DFT results

Formula; Symmetry; System; Functional; Remark; Result
hydroxylated m-HfO2(-111) slab with 2.3 singly coordinated and 2.3 bridge-bonded OH groups per nm² of surface; -; "Hf atom (in C5H6HfO; bonded to O and 5 C, and to 3 O of the surface) of the adsorbed product of the step (O)2Hf(C5H5)(NMe2)* + H2O → (O)2Hf(C5H5)(OH)* + HNMe2 (earlier: HfCp(NMe2)3 binds at O-H and loses NMe2 as HNMe2, then the grafted group loses NMe2 as HNMe2 to another O-H), coverage 0.76 per nm²"; r²SCAN on r²SCAN+rVV10 geometries; the product may have lower forms; "Hf Bader charge (ground state) 2.46 e; Bader atomic charge q(Hf) in the core-hole final state, hole charge counted 2.51 e; adsorbate Bader electron gain in the core-hole state (overstates charge transfer) 0.51"
α-cristobalite SiO2(101) slab with single (Q3) silanols at a coverage of 4.9 nm⁻²; -; "Hf atom (in C9H23HfN3; bonded to 3 N, and to 2 O of the surface) of the adsorbed product of the step O-Hf(NEtMe)3* + H → O-Hf(NEtMe)2(NMeCHMe)* + H2 (earlier: Hf(NEtMe)4 binds at O-H and loses NEtMe as HNEtMe), coverage 0.61 per nm²"; r²SCAN on r²SCAN+rVV10 geometries; the product may have lower forms; "Hf Bader charge (ground state) 2.40 e; Bader atomic charge q(Hf) in the core-hole final state, hole charge counted 2.35 e; ground-state μ_spin(Hf) 0.15 μB; spin moment on the hafnium atom in the core-hole final state 0.51 μB; adsorbate Bader electron gain in the core-hole state (overstates charge transfer) 0.19"
ordered Hf0.5Zr0.5O2; Pc; N_O–C_O pair, polar orthorhombic phase, Hf and Zr in alternate (001) planes, charge -1, on the O site with 2 Hf at 2.12 to 2.24 Å and 2 Zr at 2.15 to 2.26 Å and the O site with 2 Zr at 2.04 to 2.16 Å and 1 Hf at 2.13 Å, atom: Hf with 5 O at 2.03 to 2.36 Å, 1 N at 2.07 Å and 1 C at 2.31 Å, 2.1 Å from the defect; r2SCAN; -; "net Bader charge on Hf in the ground state 2.45 e; shift in the QTAIM atomic charge of Hf from its value in the defect-free crystal -0.21 e"